Simulation summary

## GdZrB4 [P6/mmm, hexagonal]
DFT-r2SCAN results
reflectance at a wavelength of 58.4 nm from time-dependent density functional theory: 10.6 %
reflectance at a wavelength of 30.4 nm from time-dependent density functional theory: 3.01 %
attenuation length at a wavelength of 58.4 nm from time-dependent DFT: 12.1 nm
attenuation length at a wavelength of 30.4 nm from time-dependent DFT: 12.0 nm

## vacancy-ordered double perovskite cesium hexachlorotungstate(IV)
DFT (LDA) results
reflectance at a wavelength of 58.4 nm from time-dependent density functional theory: 13.4 %
reflectance at a wavelength of 30.4 nm from time-dependent density functional theory: 0.29 %
attenuation length at a wavelength of 58.4 nm from time-dependent DFT: 9.3 nm
attenuation length at a wavelength of 30.4 nm from time-dependent DFT: 69.5 nm

## LiLa2RuO6 [P2_1/c, monoclinic]
DFT (LDA) results
reflectance at a wavelength of 58.4 nm from time-dependent density functional theory: 8.2 %
reflectance at a wavelength of 30.4 nm from time-dependent density functional theory: 1.77 %
attenuation length at a wavelength of 58.4 nm from time-dependent DFT: 7.5 nm
attenuation length at a wavelength of 30.4 nm from time-dependent DFT: 18.1 nm

## Ca2YRuO6 [Pc]
DFT-r2SCAN results
reflectance at a wavelength of 58.4 nm from time-dependent density functional theory: 5.4 %
reflectance at a wavelength of 30.4 nm from time-dependent density functional theory: 3.92 %
attenuation length at a wavelength of 58.4 nm from time-dependent DFT: 9.9 nm
attenuation length at a wavelength of 30.4 nm from time-dependent DFT: 11.2 nm

## zincite (zinc(II) oxide)
DFT-r2SCAN results
reflectance at a wavelength of 58.4 nm from time-dependent density functional theory: 4.6 %
reflectance at a wavelength of 30.4 nm from time-dependent density functional theory: 0.58 %
attenuation length at a wavelength of 58.4 nm from time-dependent DFT: 16.0 nm
attenuation length at a wavelength of 30.4 nm from time-dependent DFT: 18.3 nm

## vanadium dioxide(M1) [P2_1/c, monoclinic]
DFT-r2SCAN results
reflectance at a wavelength of 58.4 nm from time-dependent density functional theory: 9.4 %
reflectance at a wavelength of 30.4 nm from time-dependent density functional theory: 0.45 %
attenuation length at a wavelength of 58.4 nm from time-dependent DFT: 7.1 nm
attenuation length at a wavelength of 30.4 nm from time-dependent DFT: 18.8 nm

## Fe5SiB2 [I4/mcm, tetragonal]
DFT (LDA) results
reflectance at a wavelength of 58.4 nm from time-dependent density functional theory: 21.9 %
reflectance at a wavelength of 30.4 nm from time-dependent density functional theory: 0.90 %
attenuation length at a wavelength of 58.4 nm from time-dependent DFT: 7.4 nm
attenuation length at a wavelength of 30.4 nm from time-dependent DFT: 22.6 nm

## K3LiIrO4 [C2/c, monoclinic]
DFT (LDA) results
reflectance at a wavelength of 58.4 nm from time-dependent density functional theory: 4.61 %
reflectance at a wavelength of 30.4 nm from time-dependent density functional theory: 1.22 %
attenuation length at a wavelength of 58.4 nm from time-dependent DFT: 10.4 nm
attenuation length at a wavelength of 30.4 nm from time-dependent DFT: 21.1 nm